Calculations on a surface Mo atom (bonded to 10 Mo, and to N of the adsorbate; 0.1 Å above the adsorbate-free surface's top heavy atom; one of 5 alike) beside the adsorbed product of the step Ti(NMe2)3* → Ti(NMe2)2* + NMe2* (earlier: Ti(NMe2)4 dissociates at its bond to NMe2) on Mo(110) (clean surface) (adsorbed at an areal density of 0.89/nm²) with PBEsol ΔSCF on r²SCAN+rVV10 geometries (remark: its lab check passed, but had no case like this; the product may have lower forms) yield a Mo 3d5/2 binding energy (referenced to the Fermi level, calibrated to one measured line) of 227.77 eV and a ΔBE(Mo 3d5/2) vs. the substrate peak of -0.13 eV.